First-principles data

Q: What does MACE-MPA-0 (machine-learned potential) give for Ag2HgGeS2Te2 [C2] (-4.5% uniaxial strain along [010], other dimensions held) (remark: without LO-TO splitting)?
A: The highest-frequency Γ mode without LO–TO splitting is 321 cm⁻¹.

Q: What does HSEsol give for CuAu-ordered GaAlN2 (+2.25% shear strain between [100] and [001])?
A: The calculated minimum direct band gap is 4.090 eV.

Q: What does LDA give for rhombohedral indium monoselenide?
A: The calculated minimum direct band gap is 0.176 eV.
In the lab, it shows a smallest direct gap of 1.35 eV (rhombohedral).

Task: estimate the HSE12s result for cubic Ta2TiIr [Fm-3m].
Answer: bulk modulus B0 243 GPa